{"formula": "La3Mg2Rh3", "sg": "P63/mcm", "xc": "r²SCAN", "net magnetic moment [μB/atom]": 0.1}
{"formula": "rubidium cerium actinium telluride (Rb2CeAcTe4)", "sg": "P2/m", "xc": "r2SCAN+rVV10", "net magnetic moment [μB/atom]": 0.0}
{"formula": "SrMnSeO6", "sg": "P312", "xc": "r2SCAN+U", "net magnetic moment [μB/atom]": 0.0}
{"formula": "CuCoF4", "sg": "Cmmm", "xc": "r2SCAN+U", "net magnetic moment [μB/atom]": 0.3}
{"formula": "lithium gadolinium selenide (LiGdSe2)", "sg": "I41/amd", "xc": "r²SCAN", "net magnetic moment [μB/atom]": 0.0}
{"formula": "CaMn2Al10", "sg": "Cmcm", "xc": "r²SCAN", "net magnetic moment [μB/atom]": 0.0}
{"formula": "intermetallic MnGaAl", "sg": "P42/mmc", "xc": "r²SCAN", "net magnetic moment [μB/atom]": 0.0}
{"formula": "K2TlNpTe4", "sg": "P2/m", "xc": "r2SCAN+rVV10", "net magnetic moment [μB/atom]": 0.0}